{"compound": "initially bare Si(100), with buckled dimers (p(2×2)), then modified (added Cl: 3.4 per nm²)", "system": "recoil ejection of Cl from the surface, kick along the outward normal to the Cl atom, which has 1 Cl-Si bond to the surface and is outermost, 1.18 nm² cell at 0 K", "method": "r²SCAN", "remark": "Bader's method divides the host's own bonds unreliably", "mean Bader charge ⟨q_Si⟩ of its bonding partners before the recoil [e]": 0.73}